Simulation summary

Q: What does PBEsol on r2SCAN geometries give for an Na atom inserted into amorphous Ru80P20 (initially placed in the largest voids and relaxed, averaged over sites) (remark: the same calculation in r2SCAN missed its lab check; a learned potential made the glass; other atoms move most in some hops; single hops understate the barrier to diffusion)?
A: The migration barrier of the lowest-energy single hop, relative to its starting site is 2.07 eV.